{"formula": "ordered W0.25Mo0.75S2", "sg": "Cm", "case": "2D sheet, 2-layer", "xc": "r2SCAN+rVV10", "calculated minimum direct band gap [eV]": 1.765}